DFT results

ZnBi2F8 (space group No. 12) was studied in HSE06 hybrid DFT, where its theoretical smallest direct gap equals 6.244 eV.

a (110)-oriented HfNbMnCo surface (space group No. 216) (film 4.3 angstroms in thickness) was studied in optB88-vdW (remark: doubtful: it includes the strain energy of another functional's geometry), where its surface energy equals 2.33 J/m2.

A Ge substitutional on C (GeC) in RbCuC2 (space group No. 131) (site fraction 1/16) was studied in r2SCAN meta-GGA, where its substitution energy equals 2.30 eV.

Within SOGGA, a neutral Ni vacancy (VNi) (site 4 of 4) in Ni9In2Sb (space group No. 123) (calculated in a cell of 48 atoms) is found to have a density of states within about 0.4 eV of the Fermi level of 1.137 states/eV per atom.

BiTaO4 (space group P-1) was studied in WC (remark: doubtful: it includes the strain energy of another functional's geometry), where its energy of formation equals -2.33 eV/atom.

Within r2SCAN meta-GGA, a (10-11)-oriented Fe2CoNi2 surface (space group No. 166) (film 8.6 angstroms in thickness) is found to have a density of states within about 0.2 eV of the Fermi level of 0.729 states/eV per atom, a spin polarisation near the Fermi level of -62.09 % and a largest spin moment on one atom of 3.147 μB.

A Rb substitutional on Ba (RbBa) in Ba2PbB6O12 (space group No. 148) (site fraction 1/4) was studied in MACE-MPA-0+D3(BJ) (machine-learned potential), where its substitution energy equals 3.44 eV.

A S substitutional on P (SP) (3-fold site) in RhNiP (space group No. 157) (site fraction 1/9) was studied in HISS, where its density of states within about 0.4 eV of the Fermi level equals 0.209 states/eV per atom.

Within HSE06 hybrid DFT, a neutral Mg vacancy (site 1 of 2) in Mg4CdZnO6 (space group C2/m) (24-atom cell, from the pure elements) (remark: doubtful: it includes the strain energy of another functional's geometry) is found to have a defect formation energy of 8.90 eV.

Within r2SCAN+SOC, Sc9Bi3C2N (space group No. 164) is found to have a volume of 18.6 Å³/atom.

Ru8Al15Sb (space group No. 5) was studied in r2SCAN+rVV10, where its largest spin moment on one atom equals 0.001 μB.

Within r2SCAN meta-GGA, a (100)-oriented Li2RaSiS4 surface (space group No. 121) (film 9.9 angstroms in thickness) is found to have a mean distance to the nearest neighbour of 2.351 Å, a distance between the film's outermost nuclei of 9.187 Å and a shortest distance between two atoms of 2.107 Å.